Computed values

## SF6 on chlorinated monoclinic HfO2(-111) with 2.3 terminal and 6.9 bridging Cl per nm², coverage 0.76 × 10¹⁴ cm⁻², molecular state
rev-vdW-DF2//r²SCAN+rVV10 results
remark: not checked against measurements
adsorption energy, negative when adsorption is favourable: -0.20 eV

## Al(CH3)I2 on the Al-terminated (110) surface of Al3Ta
rev-vdW-DF2 results
remark: this method missed its lab check
surface binding energy of the adsorbate, Eb (negative if bound): -2.20 eV
E_f (vs. Al(s), CH4(g), HI(g), H2(g)): -3.49 eV

## SiMe(NMe2)3 adsorbed on hydroxylated α-Al2O3(0001), with 15.3 bridging OH per nm², coverage 0.73 × 10¹⁴ cm⁻², molecular state
r²SCAN+rVV10 results
remark: not checked against measurements
adsorption energy, negative when adsorption is favourable: -0.83 eV

## atomic nitrogen on the bare Ru(0001) surface, surface coverage 0.99 /nm²
RPBE results
remark: the same calculation in r2SCAN+rVV10 missed its lab check
adsorption energy, negative when adsorption is favourable: -5.89 eV
adsorption energy referenced to half a gas-phase N2 molecule: -0.83 eV

## O2 adsorbed on CH2CHCH2-precovered Ir(111) with 1.9 CH2CHCH2 per nm², A = 1.03 nm²
RPBE//rev-vdW-DF2 results
remark: the same calculation in rev-vdW-DF2 missed its lab check on clean surfaces
surface binding energy of the adsorbate, Eb (negative if bound): -0.91 eV
adsorption energy relative to that on the clean surface (positive = destabilized): -0.04 eV

## Br* on Mo(110) with 8.0 pre-adsorbed N* per nm², A = 1.12 nm²
r²SCAN+rVV10//rev-vdW-DF2 results
remark: the same calculation in rev-vdW-DF2 missed its lab check on clean surfaces
surface binding energy of the adsorbate, Eb (negative if bound): -3.09 eV
adsorption energy relative to that on the clean surface (positive = destabilized): 1.15 eV

## Si(nPr)(OMe)3 adsorbed on bare β-Mo2N(001), coverage 0.69 × 10¹⁴ cm⁻², molecular state
rev-vdW-DF2 results
remark: the same calculation in r2SCAN+rVV10 missed its lab check; the surface is metastable, as it has a lower form
adsorption energy, negative when adsorption is favourable: -2.11 eV

## NH3 adsorbed on bare 4H-SiC(11-20), coverage 0.93 per nm², intact
HSE06-D3//r²SCAN+rVV10 results
remark: the same calculation in r2SCAN+rVV10 missed its lab check
adsorption energy, negative when adsorption is favourable: -2.44 eV

## CH4 adsorbed on silicon (100)-(2×1) terminated with one F per dimer atom, coverage 0.85 × 10¹⁴ cm⁻², molecular state
ωB97M-V//r²SCAN+rVV10 results
remark: not checked against measurements
adsorption energy, negative when adsorption is favourable: -0.13 eV

## BuNH2 adsorbed on TiN(111), with a full layer of NH in the places of the next N, coverage 1.08 per nm², intact
vdW-DF2 results
remark: not checked against measurements; an idealized termination
adsorption energy, negative when adsorption is favourable: -0.49 eV

## atomic H adsorbed on β-Si3N4(0001) with 6.0 Cl and 6.0 NH per nm², surface coverage 0.67 /nm²
rev-vdW-DF2//r²SCAN+rVV10 results
remark: not checked against measurements
adsorption energy, negative when adsorption is favourable: -0.07 eV
adsorption energy referenced to half a gas-phase H2 molecule: 2.36 eV

## ZrCp(NMe2)3 adsorbed on bare monoclinic ZrO2(-111), coverage 0.75 per nm², intact
HSE06-D3//r²SCAN+rVV10 results
remark: not checked against measurements
adsorption energy, negative when adsorption is favourable: -3.03 eV